Task: estimate the vdW-DF3-opt1 result for a neutral scandium vacancy (V(Sc)) (site 3 of 3) in GaRh6Sc5 in #71 (24-atom host supercell).
Answer: N(E) within ~0.4 eV of E_F 0.351 states/eV per atom

Task: estimate the DFT (LDA) result for a neutral palladium vacancy (V(Pd)) (site 2 of 5) in AgPd14Hf in #123 (32-atom host supercell).
Answer: N(E) within ~0.4 eV of E_F 1.137 states/eV per atom

In experiments on FeCo (ordered CsCl type, Pm-3m), the ordered moment is 3.05 μB (for Fe, approximate).
Task: estimate the r2SCAN+rVV10 result for FeCo in #187.
Answer: N(E) within ~0.4 eV of E_F 0.977 states/eV per atom, electron spin polarization in an energy window around E_F -73.85 % and largest local magnetic moment (spin contribution) 2.742 μ_B

Q: What does DFT (r2SCAN) give for ordered Mg4PdAg2Sn0.5Si0.5 in #12?
A: The N(E) within ~0.4 eV of E_F is 0.271 states/eV per atom.